* underdense amorphous InGaZnO4 of density 4.75 g/cm³, O atom (bonded to 1 In, 1 Ga and 1 Zn; to 2 In, 1 Ga and 1 Zn without the defect; 3.40 Å from the defect) at an O vacancy (charge +2; the missing O was bonded to 3 In; nearest metals In at 2.4 Å, In at 2.6 Å, In at 2.9 Å, Zn at 3.1 Å and In at 4.0 Å): r2SCAN (remark: not checked against measurements; a learned potential made the glass; without the cell's charged background, about 0.2 eV higher per unit of positive charge; with the core hole its sign may differ) initial-state contribution to the O 1s binding energy shift from the average over O atoms in the defect-free film 0.80 eV, defect-induced initial-state shift in the O 1s binding energy of the same atom 0.24 eV